SiGe:Bi (F-43m, N_Bi = 2.2×10²⁰ cm⁻³, 0.926% of Ge sites), neutral dopants arranged periodically in an ordered alloy, cell fixed to the undoped r2SCAN cell by r²SCAN (remark: not checked against measurements) => shift of the Fermi level relative to the conduction band edge due to spin-orbit coupling (rigid-band undoped host, same electron count) 0.001 eV
flake-C13 adsorbed on Mo(321), flake-C13: three fused rings of six bare carbon atoms, around one that they share by r²SCAN+rVV10//rev-vdW-DF2 (remark: the same calculation in rev-vdW-DF2 missed its lab check) => E_form using CH4 gas and H2 gas as references 19.01 eV
As in place of N at the 180° domain wall on (21-30) in wurtzite AlN, an IDB* with a kink every 2½ cells, whose step moves those kinks, charge 0, one defect per 82 Å² of wall by r²SCAN on r²SCAN+rVV10 geometries (remark: not checked against measurements) => magnitude of the energy change of the defect from one domain to the other 0.000 eV
2H-aluminium nitride, O substitutional on N adjacent to a Li substitutional on Al, lowest-energy configuration for each charge state by DD-r²SCAN (remark: the spin is unsure; not checked against measurements) => lowest eigenvalue of the elastic dipole tensor in charge state +1, with the Fermi level at the VBM (positive for lattice expansion) -0.8 eV, intermediate principal value of the force dipole tensor (elastic dipole, positive for dilation of the crystal) in the +1 charge state, E_F at the valence band top 3.0 eV, elastic dipole tensor, max. principal value (q = +1, E_F at VBM, > 0 for expansion) 8.6 eV
wz-GaN with a cation-site B concentration of 16.7%, film orientation (0001), 0% biaxial strain, Ga40B8N48 simulation cell, one quasi-random structure by r²SCAN+rVV10 (remark: not checked against measurements) => c-axis longitudinal speed of sound under open-circuit conditions 8.15 km/s
amorphous In-Ga-Zn oxide (In:Ga:Zn = 3:1:1), 13 O atoms (those within 4 Å of the defect) at an O vacancy (charge 0; the missing O was bonded to 2 In and 2 Zn; nearest metals In at 1.7 Å, Zn at 2.1 Å, In at 2.2 Å, Zn at 2.6 Å and Ga at 3.2 Å) by r²SCAN (remark: not checked against measurements; a learned potential made the glass) => mean initial-state ΔE_B(O 1s) relative to the same atoms with no defect 0.12 eV
gas-phase reaction Ru(EtCp)(dmpd) + C6H5OH → Ru(OC6H5)(EtCp) + Hdmpd, second reactant: a molecular model of a phenolic hydroxyl; surface modeled: an oxidised carbon mask, or a resist; Hdmpd: 2,4-dimethyl-1,3-pentadiene, dmpd: 2,4-dimethylpentadienyl by ωB97M-V//ωB97X-D3(BJ) (remark: not checked against measurements; the new group bends back onto the metal, which a surface may not allow) => enthalpy of reaction at 298 K 141.0 kJ mol⁻¹, free enthalpy of reaction Δ_rG at 100 °C and 1 bar 126.8 kJ mol⁻¹, free enthalpy of reaction Δ_rG at 200 °C and 1 bar 123.7 kJ mol⁻¹, free enthalpy of reaction Δ_rG at 300 °C and 1 bar 120.7 kJ mol⁻¹, free enthalpy of reaction Δ_rG at 400 °C and 1 bar 117.9 kJ mol⁻¹
gas-phase reaction Mg(allyl)2 → Mg(allyl) + allyl by r²SCAN-D4//PBE0-D3(BJ) (remark: not checked against measurements) => bond dissociation energy at 298 K (as an enthalpy) 198.3 kJ mol⁻¹
face-centered cubic elemental rhodium, Ga–vacancy pair moving on the Rh sublattice, path: the lowest for long-range travel by r²SCAN => migration barrier E_m 1.64 eV
beta-trisilicon tetranitride, C at an interstitial site, μ_tot(q = +2) = 0 μB, μ_tot(q = +1) = 1 μB by HSE => (+/2+) defect level above the top of the valence band 0.92 eV, (+/2+) defect level below the bottom of the conduction band 4.85 eV
wurtzite zinc monoxide, vacant Zn site adjacent to a Cu substitutional on Zn, charge -1, spin 1, about Cs symmetry, nucleus: O with 1 Cu at 1.93 Å and 3 Zn at 1.96 to 2.00 Å, 1.93 Å from the atom with the most spin by HSE => ¹⁷O HFC principal value A_ii (lowest in magnitude) 1.16 MHz, intermediate-magnitude principal value of the ¹⁷O hyperfine tensor -7.14 MHz, principal component of A(¹⁷O) with the largest absolute value -13.6 MHz, core-polarisation term of the isotropic ¹⁷O HFCC 6.34 MHz
amorphous SiO2 with 4.1×10¹⁴ OH/cm², reaction O-H* + Hf(NEtMe)4 → O-Hf(NEtMe)3* + HNEtMe (Hf(NEtMe)4 = tetrakis(ethylmethylamido)hafnium) at a full inhibitor layer of acetic acid (bound by AcOH + OH* → C2H3O2* + H2O; 3.4 per nm²), less one molecule per cell,, 1.45 nm² supercell, gas pressure 10 Pa by transition-state theory on optB88-vdW//r²SCAN+rVV10 (remark: not checked against measurements; one patch of a glass that a learned potential made; the separated products may be too high; the slab has a lower form; with estimated vibrations) => Arrhenius desorption energy E_des of the gaseous product, T = 250 °C 0.62 eV, lg(k_des/s⁻¹) for gaseous product desorption, T = 250 °C 12.1
clean (100)-oriented TiN surface, full inhibitor layer of butanal (bound by butanal → C4H7O* + ½ H2), 5.6 molecules per nm² in a 1.78 nm² surface cell by r²SCAN+rVV10 => widest pinhole diameter upon removal of the most weakly adsorbed molecule 0.5 angstrom, van der Waals surface coverage 0.99, diameter of the widest gap between adsorbed molecules 0.6 angstrom, mean molecular height above the surface, measured to the topmost atom 6.5 angstrom
gaseous Ta(CH3O)5, 10 Pa in 100 Pa of N2 by ωB97M-V//PBE0-D3(BJ) (remark: not checked against measurements) => base-10 logarithm of the equilibrium fraction of formula units that are monomeric at 100 °C -3.4, base-10 logarithm of the equilibrium fraction of formula units that are monomeric at 200 °C -1.0, base-10 logarithm of the equilibrium fraction of formula units that are monomeric at 300 °C 0.0, base-10 logarithm of the equilibrium fraction of formula units that are monomeric at 400 °C 0.0
NiAl(110) with 1.1 F per nm² on its terrace, etch step *NiF + *F → NiF2(g) (the Ni is an adatom, and takes F from the terrace), 0.92 nm² slab cell by transition-state theory on rev-vdW-DF2//r²SCAN+rVV10 (remark: not checked against measurements; its electronic state is in doubt; the products lie above the transition state; the saddle may be that of another motion) => log10[k(25 °C)/s⁻¹] for crossing the barrier 9.1, log10[k(250 °C)/s⁻¹] for crossing the barrier 10.5, log10[k(600 °C)/s⁻¹] for crossing the barrier 11.3
amorphous HfO2 with 6.7×10¹⁴ OH/cm², reaction C6H11O* + H2O → C6H12O + OH* at a full inhibitor layer of 3-hexyne (bound by hexyne + H* → C6H11*; 2.5 per nm²), in-plane cell area 1.19 nm² by r²SCAN+rVV10 (remark: one patch of a glass that a learned potential made) => length of the new O-Hf bond in the product 2.00 angstrom
amorphous gallium zinc oxide with an atomic Ga:Zn ratio of 2:1, O atom (neighbours Ga at 1.81 Å (which has 4 O), Ga at 1.85 Å (4 O), Zn at 1.93 Å (4 O)), quenched structure 1, no defects by r²SCAN (remark: not checked against measurements; a learned potential made the glass) => initial-state contribution to the O 1s binding energy shift from the average over O atoms in the defect-free film 0.12 eV
Ge(OH)3(OGe(OH)3) → S(O)2(OH)(OGe(OH)3) step in water (consuming H2SO4 and releasing Ge(OH)4), in pure water, 1 M undissociated molecules, continuum solvation only by ωB97M-V/C-PCM//B3LYP-D4 (remark: checked against only a few measurements) => Gibbs free energy of reaction at 25 °C 6.0 kJ mol⁻¹
orthorhombic disilicon dinitride oxide (Si2N2O) (Cmc21), H at an interstitial site, μ_tot(q = +1) = 0 μB, μ_tot(q = 0) = 1 μB by HISS + one-dimensional multiphonon theory with HSE06 coupling (remark: a lower electronic state was found; one charge is never the lowest (negative U); the carrier changes its orbital on the way; one vibration describes it poorly; from an extrapolated curve; other routes probably dominate; such values missed their lab check badly, and real capture can be far faster) => electron capture cross section by direct multiphonon emission at room temperature for the defect in charge state +1 4.1e-15 cm²
the gas-phase reaction Sn(NMe2)4 → SnH(NMe2)3 + MeN=CH2 by PBE0-D3(BJ) (remark: not checked against measurements) => enthalpy of activation, ΔH‡, at T = 298 K for one step 222.5 kJ mol⁻¹, one-step activation entropy at 298 K and 1 bar 7 J/(mol K)
amorphous mixed oxide of indium, gallium and zinc in the atomic proportions 2:1:1, O atom (bonded to 1 In, 1 Ga and 1 Zn at 1.85 to 2.23 Å), quenched structure 5, no defects by HSE06 on r²SCAN geometries (remark: such values missed their lab check; a learned potential made the glass) => oxygen-17 quadrupolar coupling C_Q 3.71 MHz
freestanding monolayer h-BN with adsorbed AsH3, not dissociated, surface concentration 0.74E14 cm-2 by rev-vdW-DF2//r²SCAN+rVV10 (remark: not checked against measurements) => adsorption energy (negative if bound) -0.19 eV
wurtzite Al0.75Sc0.25N with Ca on 6.25% of the cation sites and compensating vacancies on 2.08% of the N sites, zero stress, one Al33Sc12Ca3N47 special quasirandom structure (SQS) by HSE => c-axis longitudinal speed of sound under open-circuit conditions 8.76 km/s
gas-phase dissociative electron attachment e⁻ + SbH2(iPr) → SbH2⁻ + iPr by ωB97M-V//ωB97X-D3(BJ) (remark: not checked against measurements) => thermochemical threshold at 0 K 0.78 eV